Computed values

## C₁₂H₆N₄O₂Zn (space group Pc)
r2SCAN+rVV10 results
electron occupation of the 3d subshell per zinc atom: 9.9
Zn 3d-band center vs. VBM (occupied states): -5.62 eV
electron occupation of the 2p subshell per carbon atom: 2.6
C 2p-band center vs. VBM (occupied states): -5.16 eV
electron occupation of the 2p subshell per oxygen atom: 4.8
O 2p-band center vs. VBM (occupied states): -4.29 eV

## Pt₃NiY₂Si₄ (space group P4̄m2)
DFT (r2SCAN) results
electron occupation of the 3p subshell per silicon atom: 2.9
mean energy of the filled silicon 3p states measured from the Fermi level: -4.20 eV

## Sc5CBi2Sb (space group P4/mmm)
DFT (r2SCAN) results
electron occupation of the 3d subshell per scandium atom: 1.8
mean energy of the filled scandium 3d states measured from the Fermi level: -2.47 eV
electron occupation of the 2p subshell per carbon atom: 3.5
mean energy of the filled carbon 2p states measured from the Fermi level: -3.11 eV
electron occupation of the 6s subshell per bismuth atom: 1.7
mean energy of the filled bismuth 6s states measured from the Fermi level: -11.78 eV

## LaPdGe (space group I41md)
DFT (r2SCAN) results
electron occupation of the 5d subshell per lanthanum atom: 1.9
mean energy of the filled lanthanum 5d states measured from the Fermi level: -2.25 eV
electron occupation of the 4f subshell per lanthanum atom: 0.2
mean energy of the filled lanthanum 4f states measured from the Fermi level: -1.60 eV
electron occupation of the 4d subshell per palladium atom: 9.2
mean energy of the filled palladium 4d states measured from the Fermi level: -3.39 eV

## RbSbH₂Br₈ (space group P1̄)
r2SCAN+rVV10 results
electron occupation of the 4p subshell per rubidium atom: 6.0
Rb 4p-band center vs. VBM (occupied states): -9.51 eV
electron occupation of the 5s subshell per antimony atom: 1.4
Sb 5s-band center vs. VBM (occupied states): -9.92 eV
electron occupation of the 5p subshell per antimony atom: 2.4
electron occupation of the 1s subshell per hydrogen atom: 0.5

## tetragonal Heusler SnFeRh₂
DFT (r2SCAN) results
electron occupation of the 5p subshell per tin atom: 2.8
mean energy of the filled tin 5p states measured from the Fermi level: -4.53 eV

## Ag2Ga4Al (space group R-3m)
DFT (r2SCAN) results
electron occupation of the 4d subshell per silver atom: 9.8
mean energy of the filled silver 4d states measured from the Fermi level: -5.49 eV
electron occupation of the 4s subshell per gallium atom: 1.2
mean energy of the filled gallium 4s states measured from the Fermi level: -5.87 eV
electron occupation of the 4p subshell per gallium atom: 2.1
mean energy of the filled gallium 4p states measured from the Fermi level: -4.22 eV

## MoW₂Te₂Se₂S₂ (space group P3m1)
r2SCAN+rVV10 results
electron occupation of the 5d subshell per tungsten atom: 5.1
W 5d-band center vs. VBM (occupied states): -3.39 eV
electron occupation of the 4d subshell per molybdenum atom: 5.2
Mo 4d-band center vs. VBM (occupied states): -3.38 eV
electron occupation of the 5s subshell per tellurium atom: 1.8
Te 5s-band center vs. VBM (occupied states): -11.44 eV